{"compound": "amorphous HfO2-Ta2O5-TiO2-Nb2O5 (17.2 mol% TiO2, 15.3 mol% Ta2O5 and 7.4 mol% Nb2O5, balance HfO2)", "method": "r2SCAN+rVV10", "remark": "a learned potential made the glass", "density [g/cm³]": 7.634, "Young's modulus [GPa]": 112, "mean coordination of the cations": 6.15, "mean bond length [Å]": 2.045, "formation energy [eV/atom]": -3.36}
{"compound": "amorphous Si72Al19B9 oxide", "method": "r2SCAN meta-GGA", "remark": "a learned potential made the glass", "static dielectric constant": 4.24}
{"compound": "amorphous Mg39Hf38Al23 oxide", "method": "r2SCAN meta-GGA", "remark": "a learned potential made the glass", "static dielectric constant": 14.0}
{"compound": "amorphous ZnO-In2O3-SnO2-Ga2O3 (29.9 mol% SnO2, 15.6 mol% In2O3 and 14.3 mol% Ga2O3, balance ZnO)", "method": "r2SCAN+rVV10", "remark": "a learned potential made the glass", "density [g/cm³]": 6.184, "Young's modulus [GPa]": 113, "mean coordination of the cations": 5.07, "mean bond length [Å]": 2.038, "formation energy [eV/atom]": -1.78}
{"compound": "amorphous Ga8Se73Te19", "method": "r2SCAN with HSE06's shift", "remark": "a learned potential made the glass", "refractive index at 1550 nm": 3.042}
{"compound": "amorphous Ge16S44Se16Si24", "method": "r2SCAN+rVV10", "remark": "a learned potential made the glass", "density [g/cm³]": 2.750, "Young's modulus [GPa]": 15.3, "mean coordination": 2.77, "mean bond length [Å]": 2.268, "formation energy [eV/atom]": -0.436}
{"compound": "amorphous As19Ge8Se51.1Te21.9", "method": "HSE06 hybrid DFT", "remark": "a learned potential made the glass", "computed gap without tail states [eV]": 1.85}
{"compound": "amorphous HfO2-TiO2-SiO2-Ta2O5 (26.6 mol% TiO2, 12.8 mol% SiO2 and 6.4 mol% Ta2O5, balance HfO2)", "method": "r2SCAN+rVV10", "remark": "a learned potential made the glass", "density [g/cm³]": 6.946, "Young's modulus [GPa]": 119, "mean coordination of the cations": 5.73, "mean bond length [Å]": 2.000, "formation energy [eV/atom]": -3.42}
{"compound": "amorphous La72Hf11Ta10Y7 oxide", "method": "r2SCAN with HSE06's shift", "remark": "a learned potential made the glass", "computed Tauc gap [eV]": 5.04, "refractive index at 633 nm": 2.097}
{"compound": "Co8Ni50Ti21Zr21 glass", "method": "r2SCAN meta-GGA", "remark": "a learned potential made the glass", "density [g/cm³]": 7.433, "mean coordination": 12.2, "mean bond length [Å]": 2.718, "formation energy [eV/atom]": -0.291}
{"compound": "amorphous In0.78Al0.12Sn0.1O1.55", "method": "r2SCAN+rVV10", "remark": "a learned potential made the glass", "density [g/cm³]": 6.526, "Young's modulus [GPa]": 117, "mean coordination of the cations": 5.57, "mean bond length [Å]": 2.118, "formation energy [eV/atom]": -1.95}
{"compound": "amorphous Ge30Sb34Te36", "method": "r2SCAN with HSE06's shift", "remark": "a learned potential made the glass; this method failed a lab check: Tauc gap, between like materials", "computed Tauc gap [eV]": 0.288}